Simulation summary

| formula | symmetry | method | result |
|---|---|---|---|
| tetragonal CuAu6In | P4/mmm | r²SCAN | electronic density of states at the Fermi level N(EF) 0.30 per eV per atom |
| tetragonal Sr2Pt6BAs | I4mm | r²SCAN | 5d-projected electron count per Pt site in the occupied bands 9.1; occupied Pt 5d band center relative to the Fermi level -3.35 eV; 2p-projected electron count per B site in the occupied bands 2.5; occupied B 2p band center relative to the Fermi level -4.55 eV; 4s-projected electron count per As site in the occupied bands 1.6; occupied As 4s band center relative to the Fermi level -12.87 eV |